{"compound": "non-crystalline In–Ga–Zn oxide with [In]:[Ga]:[Zn] = 3:1:1", "system": "12 non-hydroxyl O atoms (those within 4 Å of the defect) at interstitial H (charge -1; as a hydroxyl; nearest metals Ga at 2.4 Å, In at 2.5 Å, In at 2.6 Å, Ga at 2.9 Å and In at 3.1 Å)", "method": "r2SCAN", "remark": "not checked against measurements; a learned potential made the glass; it may ionize in a larger cell; metals trap two of the electrons, and in HSE06 such forms are almost never as stable as charge +1; includes a lasting rearrangement of the glass; without the cell's charged background, about 0.2 eV higher per unit of positive charge", "average initial-state O 1s BE shift vs. the same atoms in the defect-free cell [eV]": 0.04}
{"compound": "amorphous oxide of Ga and Zn in the atomic ratio 1:5", "system": "11 O atoms (those within 4 Å of the defect) at an O vacancy (charge 0; the missing O was bonded to 4 Zn; nearest metals Zn at 1.5 Å, Zn at 1.5 Å, Zn at 1.9 Å, Zn at 2.4 Å and Zn at 3.4 Å)", "method": "r2SCAN", "remark": "not checked against measurements; a learned potential made the glass", "average initial-state O 1s BE shift vs. the same atoms in the defect-free cell [eV]": 0.00}
{"compound": "non-crystalline In–Ga–Zn oxide with [In]:[Ga]:[Zn] = 3:2:1", "system": "11 O atoms (those within 4 Å of the defect) at an O vacancy (charge 0; the missing O was bonded to 3 In and 1 Ga; nearest metals Ga at 1.6 Å, In at 2.0 Å, In at 2.6 Å, In at 2.6 Å and In at 3.6 Å)", "method": "r2SCAN", "remark": "not checked against measurements; a learned potential made the glass", "average initial-state O 1s BE shift vs. the same atoms in the defect-free cell [eV]": 0.02}
{"compound": "non-crystalline In–Ga–Zn oxide with [In]:[Ga]:[Zn] = 1:2:1", "system": "9 O atoms (those within 4 Å of the defect) at interstitial H (charge -1; as H on metal; nearest metals Ga at 1.6 Å, Zn at 2.6 Å, Ga at 2.8 Å, Zn at 2.9 Å and In at 3.0 Å)", "method": "r2SCAN", "remark": "not checked against measurements; a learned potential made the glass; usually not the lowest form at this charge; includes a lasting rearrangement of the glass; without the cell's charged background, about 0.2 eV higher per unit of positive charge", "average initial-state O 1s BE shift vs. the same atoms in the defect-free cell [eV]": -0.13}
{"compound": "amorphous In-Ga-Zn oxide (In:Ga:Zn = 5:1:3)", "system": "13 O atoms (those within 4 Å of the defect) at an O vacancy holding one H (charge +1; as H on metal; the missing O was bonded to 3 In and 1 Zn; nearest metals Zn at 1.9 Å, In at 2.1 Å, In at 2.2 Å, In at 2.8 Å and Zn at 3.0 Å)", "method": "r2SCAN", "remark": "not checked against measurements; a learned potential made the glass; without the cell's charged background, about 0.2 eV higher per unit of positive charge", "average initial-state O 1s BE shift vs. the same atoms in the defect-free cell [eV]": 0.10}